Q: What does r²SCAN+U give for MnP2O7 (space group P21) (at 600 K)?
A: The lattice thermal conductivity along the a axis is 3.3 W/m-K, the κ_ph ∥ b is 2.1 W/m-K and the lattice thermal conductivity along the c axis is 2.7 W/m-K.

Q: What does r2SCAN give for CaGe4O9 (space group C2) (at 600 K)?
A: The lattice thermal conductivity along the a axis is 2.4 W/m-K, the κ_ph ∥ b is 1.8 W/m-K and the lattice thermal conductivity along the c axis is 4.3 W/m-K.